When the etch step (*O)SiF3 + HF(g) + NH3(g) → *OH + NH3(g) + SiF4(g) (HF breaking the last Si-O back bond, with NH3 as the proton's relay; once the site has reacted with 2 HF) on amorphous SiO2 slab carrying 4.1 F atoms per nm² of surface (at the Si that starts bonded to F at 1.56, F at 1.57, F at 1.57 and O at 1.60 Å, whose 1.60 Å bond breaks, 1.45 nm² cell) is calculated with r2SCAN+rVV10 (remark: not checked against measurements; one patch of a glass that a learned potential made; one site of one small amorphous model; the surface is metastable, as it has a lower form), the E(separated products) − E(separated reactants) is -0.03 eV, the ΔE (separated reactants → adsorbed products) is -0.94 eV and the ΔE for desorbing both volatile reaction products is 0.91 eV.

We ran GGA-PBEsol on layered hexagonal (held flat) AlN with Mg on 16.7% of the cation sites and Ti on 16.7% of the cation sites (clamped to the wurtzite phase's (0001) plane at -1% biaxial strain, one quasi-random Al32Mg8Ti8N48 cell) (remark: not checked against measurements) and found that its relative energy with respect to the wurtzite film is 292.0 meV per formula unit.

When a Zn atom (bonded to 4 O; 3.26 Å from the defect) at an O vacancy (charge 0; the missing O was bonded to 2 In, 1 Ga and 1 Zn; nearest metals In at 2.3 Å, In at 2.4 Å, Zn at 2.5 Å, Ga at 3.0 Å and Zn at 3.2 Å) in amorphous In-Ga-Zn-O (In:Ga:Zn = 2:1:3) is calculated with LAK on r2SCAN geometries (remark: such values missed their lab check; a learned potential made the glass; the sign means little, as η is near 1), the ⁶⁷Zn quadrupolar coupling constant C_Q is -28.4 MHz.

When Y on Ti's site next to interstitial H in anatase TiO2 (I41/amd) (charge +1, spin 1/2, about Cs symmetry, nucleus: O with 3 Ti at 1.92 to 1.99 Å, 2.69 Å from the atom with the most spin, mean of 2 alike) is calculated with HSE06 hybrid DFT (remark: a lower, rearranged state exists), the ¹⁷O principal hyperfine coupling constant (smallest in magnitude) is -3.13 MHz, the ¹⁷O principal hyperfine coupling constant (middle by magnitude) is -3.24 MHz, the ¹⁷O A-tensor eigenvalue of largest magnitude is -22.1 MHz and the core-polarization contribution to the ¹⁷O isotropic hyperfine coupling constant is 5.16 MHz.

When Ge_Al near the a-Al2O3/a-InGa3Zn2O8 interface (0.1 Å into the amorphous InGa3Zn2O8 from interface 1, at a site bonded to 5 O, Fermi level at the VBM of amorphous InGa3Zn2O8, against Ge and fcc Al) is calculated with HSE06 hybrid DFT (remark: one site in one model; a hybrid's energy for a metal is a doubtful reference; not checked against measurements), the defect formation energy in charge state +1 is 0.90 eV.

When interstitial F in the subsurface of Si-terminated Mo3Si(110) (the most weakly bound atom of an adsorbed layer of 4.4 F atoms/nm² (3 per cell), with the others left on the surface, most stable site 2.15 to 4.3 Å deep) is calculated with rev-vdW-DF2, the largest shift in a host atom's position caused by all fluorine atoms in the cell is 0.58 Å and the elastic energy stored in the cell's host lattice by all its fluorine atoms is 2.29 eV.

When AlP (#216) (in shear on (111) along [-1-12], other stresses relaxed) is calculated with r2SCAN meta-GGA, the τ_true at shear strain γ = 1.4% is 0.60 GPa, the τ_true at shear strain γ = 3.5% is 1.55 GPa, the τ_true at shear strain γ = 7% is 3.26 GPa, the τ_true at shear strain γ = 10.5% is 5.09 GPa, the τ_true at shear strain γ = 14% is 7.02 GPa and the τ_true at shear strain γ = 17.5% is 8.99 GPa.

We ran r2SCAN+rVV10 on rev-vdW-DF2 geometries on an ordered monolayer of the thiol C18H38S (R-SH → RS* + ½ H2, R = octadecyl) on clean Co(0001) (remark: not checked against measurements; a small difference, which magnifies errors) and found that its reaction energy ΔEr per molecule inserted into the monolayer (from 3.81 to 4.76 molecules/nm², negative if downhill) is -3.1 eV and its reaction energy ΔEr per molecule inserted into the monolayer (from 4.76 to 5.44 molecules/nm², negative if downhill) is -3.1 eV.

We ran DD-PBE0 on r2SCAN geometries on amorphous La2Hf2O7 with one added Ru atom (charge +1, mean over cells) (remark: not checked against measurements; a learned potential made the glass; a lower path may be missing) and found that its diffusion barrier for 10 Å of travel starting at the global-minimum site is 2.28 eV.

When Si at the coherent Ir(111)/Ru(0001) interface (one solute atom per 0.77 nm², matched at 1:1 surface cells, rotated by 0°, Ru strained by 0.5% and 0.5%) is calculated with RPBE (remark: not checked against measurements; an idealized interface, with no sites tried inside the Ru), the minimum segregation energy over all sites, relative to a substitutional site in bulk Ir (negative if bound) is 0.01 eV.

When diffusion of the Ni self-interstitial along the coincidence interface of NiAl(110) with Ta-terminated WC-type TaN(0001) (matched at 13:20 surface cells, rotated by 16.1°, TaN strained by 1.5% and -0.6%) is calculated with r2SCAN meta-GGA (remark: this method missed its lab check; an idealized interface), the migration energy along [001] is 1.49 eV, the migration energy along [1-10] is 1.49 eV, the migration barrier along the easiest direction, referenced to bulk is 1.27 eV and the migration barrier in the easiest direction minus the bulk's, plus the segregation energy is -1.43 eV.

When the ligand transfer F* + SiCl3(CH3) → Cl* + SiFCl2(CH3), which hands Cl to a top Zr atom (originally bonded to 6 F) on (100) face of β-ZrF4 (1.54 nm² cell) is calculated with HSE06-D3(BJ)//r2SCAN+rVV10 (remark: not checked against measurements), the adsorption energy of the unreacted molecule (negative = exothermic) is -0.69 eV, the E_rxn, isolated reactants to isolated products is -0.24 eV, the ΔE_rxn (separated reactants → adsorbed products, before desorption) is -0.74 eV and the energy of the desorbed gaseous product relative to its adsorbed state is 0.50 eV.

When the reaction Ge-H* + Si2Cl6 → Ge-Si(SiCl3)Cl2* + HCl (ligand exchange on a hydrogen-ended surface; SiCl3 = trichlorosilyl) on dimerized Ge(100)-(2×1), θ(H) = 1 ML, one H on every dimer atom (1.28 nm² cell) is calculated with r2SCAN+rVV10, the bond distance of the new Si-Ge bond in the product state is 2.37 Å.

When the gas-phase dissociation MoCl(NCMe)2 → Mo(NCMe)2 + Cl (NCMe: acetonitrile) is calculated with CCSD(T)//ωB97X-D3(BJ) (remark: not checked against measurements; some of this molecule's thresholds have a large triples correction), the BDE(0 K) is 4.66 eV.

When Ce_{Al} in ordered Sc0.125Al0.875N (#8) (an ordered alloy, on the 2a site with 4 N neighbours at a mean 1.91 Å) is calculated with DD-RSH-CAM (remark: not checked against measurements), the emission linewidth at 300 K for hole capture by the 0 charge state is 0.66 eV.

When F on O's site next to Y on Hf's site in HfZrO4 (Pc) (polar orthorhombic phase, Hf and Zr in alternate (001) planes, charge +1, spin 1/2, on the O site with 2 Hf and 1 Zr at a mean 2.11 Å, about C1 symmetry, nucleus: Zr with 7 O at 2.09 to 2.26 Å, 2.12 Å from the atom with the most spin) is calculated with r2SCAN on HSE06 geometries (remark: a lower, rearranged state exists; the isotropic part lacks core polarization; in a test radical the isotropic part was over 25% off the all-electron value), the b(⁹¹Zr) (axial hf coupling, A∥ = a + 2b) is 0.29 MHz.

We ran HSE06 hybrid DFT on an adatom of H on free-standing monolayer TiS3 (remark: the same atoms are lower as another defect; such sites, shapes and spins missed their lab check) and found that its z(H) − z(outer atomic plane), charge state q = 0 is 1.61 Å, its Bader charge on H (q = 0) is 0.03 e, its μ_spin, net, at charge -1 is 0.0 μB, its nearest-neighbor H–S distance in charge state -1 is 1.34 Å, its z(H) − z(outer atomic plane), charge state q = -1 is 1.08 Å and its Bader charge on H (q = -1) is 0.01 e.

We ran r2SCAN on r2SCAN+rVV10 geometries on reacted SiH2Cl2 (split into ClH2Si (on Cu) and Cl (on Cu)) on clean Cu(100) (coverage 0.99 per nm²) (remark: other products may be lower) and found that its post-adsorption work function φ is 4.60 eV.

When the W_{Hf}–V_{O} complex in monoclinic HfO2 (on the O site with 3 Hf neighbours at a mean 2.08 Å, net spin 2 μB at charge -2 and 1 μB at charge -3) is calculated with r2SCAN meta-GGA (remark: the spin is unsure; such energies were too low in their lab check), the vertical defect-to-conduction-band transition energy, initial charge -3 is 1.14 eV.

We ran LAK with a full core hole on r2SCAN geometries on an O atom (of a hydroxyl; neighbours Zn at 2.03 Å (which has 5 O), Zn at 2.20 Å (4 O), In at 2.28 Å (5 O); H at 0.968 Å; 0.97 Å from the defect) at interstitial H (charge +1; as a hydroxyl; nearest metals Zn at 2.5 Å, Zn at 2.6 Å, In at 2.8 Å, In at 2.8 Å and In at 3.2 Å) in amorphous In-Ga-Zn-O (In:Ga:Zn = 2:1:2) (remark: such values missed their lab check; a learned potential made the glass; includes a lasting rearrangement of the glass) and found that its O K-edge XAS onset shift vs. the same atom in the defect-free structure is 1.11 eV and its shift in the center of gravity of the O K-edge absorption relative to the same atom without the defect is 0.61 eV.

We ran RPBE on r2SCAN geometries on Bi_{C} in W2C (#162) (the lowest of the inequivalent sites, rich limits set by the pure elements or spontaneous vacancies, ignoring other compounds) (remark: not checked against measurements) and found that its heat of solution of bulk bismuth at the W-rich limit is 9.19 eV and its heat of solution of bulk bismuth at the C-rich limit is 9.29 eV.

When O_i near the a-HfO2/a-InGa3Zn2O8 interface (0.0 Å into the amorphous HfO2 from interface 2, bonded to 2 O at charge +2, bonded to 2 Hf + 1 In + 1 Zn at charge -2) is calculated with r2SCAN meta-GGA (remark: one site in one model; shallow levels aren't counted; includes a wider rearrangement of the stack; the defect moves or rebonds away from this site; its depth differs with its charge), the equilibrium charge state for EF = E_VBM of a-InGa3Zn2O8 is 1 e and the charge state of lowest formation energy at the conduction band minimum of amorphous InGa3Zn2O8 is -2 e.

We ran ωB97M-V/SMD//B3LYP-D4 on the third transition state in the aqueous cleavage of the Hf-O bond of Hf(OH)3-OTi(OH)3 (a cluster model of doped or mixed HfO2) by HF with H3O⁺ (3 further explicit waters, etchant at 1 mol/L, its parts already together, a path on which the metal first binds the new group; at this point: Hf-O breaks) and found that its Wiberg bond index of the Hf–O bond to the leaving group is 0.10, its intrinsic atomic orbital partial charge on the central hafnium atom is 1.82 e and its intrinsic atomic orbital (IAO) charge of the departing oxygen is -0.79 e.

We ran HSE06 hybrid DFT on Au on Si's site in zinc-blende SiGe (F-43m) (an ordered alloy, net spin 2 μB at charge +1 and 1 μB at charge 0) (remark: the spin is unsure; a lower electronic state was found; such barriers missed their lab check, and real ones can be far lower) and found that its electron capture barrier from Marcus theory (initial charge state +1) is 1.40 eV and its hole capture barrier from Marcus theory (initial charge state 0) is 0.01 eV.

When C at a vacancy of Cu near Cu on Al's site in Cu2Al3 (#164) (replacing one 2d Al atom) is calculated with r2SCAN + defect scattering theory (remark: not checked against measurements; may depend on the cell's size), the orientationally averaged specific residual resistivity (dilute limit) is 38.6 μΩ cm per at.%, the dρ_0,a/dc (c → 0) is 33.6 μΩ cm per at.% and the specific residual resistivity along the c axis (dilute limit) is 48.7 μΩ cm per at.%.

We ran rev-vdW-DF2 on CH3O/Mo(110) with 2.3 acac nm⁻² preadsorbed (1.75 nm² cell, acac: acetylacetonate) (remark: the layer has a lower arrangement that the search missed) and found that its net adsorbate charge (Bader partitioning of the electron density) is -0.63 e, its adsorbate-induced work function change is -0.21 eV and its ω_max of the adsorbate (harmonic) is 3017 1/cm.

We ran DD-r2SCAN on the Sn_{C}–V_{C} complex in diamond (C) (net spin 1 μB at charge +1 and 2 μB at charge 0) (remark: such barriers missed their lab check, and real ones can be far lower) and found that its hole capture barrier from Marcus theory (initial charge state 0) is 2.28 eV.

When CuI (#216) (in shear on (111) along [11-2], other stresses relaxed) is calculated with r2SCAN meta-GGA, the minimum phonon frequency over q-points commensurate with a small supercell at a shear strain of 42% (excluding acoustic modes at Γ, imaginary given as negative) is 0.95 THz.

We ran r2SCAN+rVV10 on r2SCAN geometries on an extra Ti atom in silicon-rich hydrogenated amorphous silicon nitride (SiN:H) with 13% H (mean over cells' lowest sites) (remark: not checked against measurements; the glass is a bond-switching model) and found that its charge-state transition level (2+/+) referenced to the VBM is 0.40 eV and its charge-state transition level (+/0) referenced to the VBM is 0.88 eV.

We ran HSE06 hybrid DFT on Cd_{Al} in ordered In0.25Al0.75P (#215) (an ordered alloy, with the pure elements as reservoirs) (remark: not checked against measurements) and found that its formation energy (EF = Eg/2) is 1.56 eV, its thermodynamically stable charge state at EF = E_VBM + Eg/2 is -1 e, its formation energy at the VBM for charge state +1 is 2.33 eV, its formation energy at the VBM for charge state 0 is 2.45 eV and its formation energy at the VBM for charge state -1 is 2.76 eV.

We ran a mean-field microkinetic model on RPBE//rev-vdW-DF2 (worse than guessing on published processes) on thermal ALD of Ni on Ni(111) from NiCl2, then N2H4 (doses: 10 Pa for 2 s then 100 Pa for 10 s, with 5 s purges) (remark: this model missed its lab check; growth may be false or begin too cold, as the functionals may put it too far downhill; saturation is unsure, as dense layers rebuild the surface; no growth of Ni) and found that its net growth per cycle of nickel at a deposition temperature of 200 °C is 0.014 atoms/nm².

We ran r2SCAN+rVV10 with HSE06 band edges on La on Sb's site in stibnite Sb2S3 (Pnma) (on the 4c site with 6 S neighbours at a mean 2.84 Å) (remark: a lower state may be missing; a further charge may be stable) and found that its most positive stable charge state is 2 e.